* dissociative electron attachment to gas-phase GeCl₂(CO) producing GeCl₂⁻ and CO: CCSD(T)//ωB97X-D3(BJ) (remark: not checked against measurements) thermochemical threshold energy at 0 K -1.34 eV
* amorphous 10:1:1 indium-gallium-zinc oxide, In atom (neighbours O at 2.08, 2.11, 2.11, 2.24, 2.29 and 2.52 Å; nearest metal Ga at 3.18 Å; 2.52 Å from the defect) at interstitial H (charge +1; as a hydroxyl; nearest metals In at 2.5 Å, In at 2.6 Å, In at 2.7 Å, In at 2.9 Å and In at 3.1 Å): HSE06 on r2SCAN geometries (remark: such values missed their lab check, which had only other elements; a learned potential made the glass; includes a lasting rearrangement of the glass) quadrupole coupling C_Q of ¹¹⁵In -258 MHz, field-gradient asymmetry η 0.56
* a-In-Zn-O (cation ratio In:Zn = 2:1), 48 In atoms, pristine, quenched model 1: DFT (r2SCAN) (remark: not checked against measurements; a learned potential made the glass) mean initial-state In 1s binding-energy shift (of the 3 bonded to 4 O, relative to the mean of all) 0.42 eV, mean initial-state In 1s binding-energy shift (of the 19 bonded to 5 O, relative to the mean of all) 0.00 eV, mean initial-state In 1s binding-energy shift (of the 26 bonded to 6 O, relative to the mean of all) -0.05 eV
* monolayer WS₂ with an adsorbed Mo_4 cluster, unreacted on the surface: rev-vdW-DF2 (remark: the same calculation in r2SCAN+rVV10 missed its lab check; the flat form isn't level) energy of the heaped or upright form less the flat-lying form -0.56 eV
* Mo (space group Im-3m), In on Mo's site at the top of the slip by 1/2[11-1] on (112): DFT (r2SCAN) Bader charge of In (on the site nearest the fault plane) -0.11 e, distance from In to its nearest atom (on the site nearest the fault plane) 2.762 Å, Bader charge of In (far from the fault) -0.08 e, distance from In to its nearest atom (far from the fault) 2.805 Å, relaxation volume (far from the fault) 3.9 Å³
* reaction GaCl₂(NH₂)(g) + e⁻ → GaCl₂(g) + NH₂⁺(g) + 2e⁻: CCSD(T)//ωB97X-D3(BJ) (remark: not checked against measurements) thermochemical threshold energy at 0 K 14.91 eV
* Nb-doped InGaZnO₄ (R3m, 11.1% of In sites substituted, 1.4×10²¹ cm⁻³), host crystal with unmixed Ga and Zn layers at its undoped r2SCAN lattice constants, regularly spaced neutral dopants on sites with mirror symmetry only, without spin-orbit effects: TASK on r2SCAN geometries (remark: the same calculation in HSE06 missed its lab check; another form is close in energy, and other methods may prefer it; dopant states pin the Fermi level, so the carrier count is an estimate) rise of the absorption edge (undoped host with as many electrons in rigid bands) 0.964 eV, optical effective mass (undoped host with as many electrons in rigid bands) 0.409 m_e, unscreened plasma energy (undoped host with as many electrons in rigid bands) 1.67 eV
* the gas-phase reaction Al(CH3)ClI → AlClI + CH3: a collision-limit estimate on CCSD(T)//PBE0-D3(BJ) with Lindemann falloff (remark: not checked against measurements) log10 of an upper bound on the rate constant in s⁻¹ (300 °C, in 100 Pa of N2) -13.7
* SiFN(CH₃)₂* fragmentation step giving N(CH₃)₂* + SiF* on a CoSi(100) slab with an Co/Si mixed termination: RPBE//rev-vdW-DF2 activation barrier from the adsorbed reactant 0.93 eV
* a-Ga-Zn-O (cation ratio Ga:Zn = 5:1), O atom (bonded to 3 Ga and 1 Zn; to 2 Ga and 2 Zn without the defect; 2.46 Å from the defect) at interstitial H (charge -1; as H on metal; nearest metals Ga at 1.6 Å, Ga at 2.4 Å, Ga at 2.9 Å, Ga at 3.0 Å and Zn at 3.1 Å): DFT (r2SCAN) (remark: such values missed their lab check; a learned potential made the glass; usually not the lowest form at this charge) quadrupole coupling C_Q of ¹⁷O -4.18 MHz, field-gradient asymmetry η 0.51
* atomic C adsorbed on Si-terminated IrSi(011) (axes b < a < c), cell cross-section 1.57 nm^2: rev-vdW-DF2 (remark: not checked against measurements; the surface itself rearranges) mean formation energy per adsorbate (5.1 per nm², against CH4(g) and H2(g)) 2.85 eV
* gaseous vinyltrimethylsilane (SiMe3(vinyl)), Si atom (bonded to 4 C), isolated gas-phase molecule: r2SCAN ΔSCF on r2SCAN+rVV10 geometries core-level Si 2p3/2 binding energy (from the vacuum level, calibrated to one measured line) 105.73 eV, core-level Si 2p3/2 binding-energy shift (relative to Si bonded to 4 H in gaseous SiH4) -1.37 eV, initial-state part of the Si 2p3/2 shift (relative to Si bonded to 4 H in gaseous SiH4) -0.70 eV, final-state (screening) part of the Si 2p3/2 shift (relative to Si bonded to 4 H in gaseous SiH4) -0.67 eV
* hydroxylated α-Al₂O₃(0001) surface with 15.3 bridging OH groups per nm², O atom (in a molecule with no bond to the surface; bonded to H and C; accepting an H bond from O, donating an H bond to O) of intact adsorbed acetylacetone (enol), adsorption density 0.73 nm⁻²: r2SCAN ΔSCF on r2SCAN+rVV10 geometries (remark: not checked against measurements) core-level O 1s binding-energy shift (relative to O bonded to H and C in gaseous Hacac) -0.70 eV, initial-state part of the O 1s shift (relative to O bonded to H and C in gaseous Hacac) 0.19 eV, final-state (screening) part of the O 1s shift (relative to O bonded to H and C in gaseous Hacac) -0.89 eV
* cubic rocksalt (B1) GaN with magnesium and zirconium substituting 25% and 25% of the cations, respectively, zero stress, one Ga₂₄Mg₁₂Zr₁₂N₄₈ special quasirandom structure (SQS): DFT (r2SCAN) (remark: the same calculation in r2SCAN+rVV10 missed its lab check) energy relative to the wurtzite phase 254.4 meV per formula unit
* IrF₆ (solid), molecular crystal, space group Pnma, Z = 4: r2SCAN+rVV10//rev-vdW-DF2 (remark: the same calculation in rev-vdW-DF2 missed its lab check on differences between like compounds) static sublimation energy (no vibrations) 54.8 kJ/mol, sublimation enthalpy at 298 K 49.7 kJ/mol
* pristine W(110), ordered monolayer of the carboxylic acid C11H5F17O2 (R-COOH → RCOO* + ½ H2, R = 1H,1H,2H,2H-perfluorodecyl), grafting density 2.36 molecules/nm², 1 per simulation cell: r2SCAN+rVV10 on rev-vdW-DF2 geometries (remark: this kind of calculation missed its lab check; such changes were mostly too negative) change in work function on coating -1.51 eV